First-principles data

In experiments on bulk MgTe (β, wurtzite, P63mc), the band gap is 3.49 eV (direct). Within DFT (PBEsol), wurtzite MgTe (112̄0) (20.5-Å-thick slab) is found to have a calculated direct band gap of 2.513 eV.
Cd1 S2 Sn1 (space group R3m) was studied in PBE+D3(BJ), where its calculated direct band gap equals 0.686 eV.
Al3 As2 Sb1 (112̄0) (space group P3m1) (10.3-Å-thick slab) was studied in HSE06@PBE, where its calculated direct band gap equals 1.357 eV.
In the lab, bulk InP (F-43m) shows a band gap of 1.35 eV (300 K). Within HSE06@PBE, zinc-blende InP (110) (space group F4̄3m) (10.5-Å-thick slab) is found to have a calculated direct band gap of 1.624 eV.
A (101̄0) surface slab of Bi1 Na3 (ca. 9 Å thick, outermost sodium exchanged for lithium) was studied in DFT-LDA (remark: doubtful: the gap is so narrow that the bands may be crossed or inverted), where its calculated direct band gap equals 0.124 eV.
A sheet of AgCuI2 (space group P21/m) (2 layers) was studied in revPBE+D3(BJ), where its calculated direct band gap equals 1.557 eV.
Within DFT (PBEsol), the (11-20) surface of CdSnS3 (space group R-3) (9.9 Å film) is found to have a calculated direct band gap of 1.223 eV.
Within HSE06@PBE, Hf1 O1 S1 (001) (space group P2₁3) (8.4-Å-thick slab) is found to have a calculated direct band gap of 3.535 eV.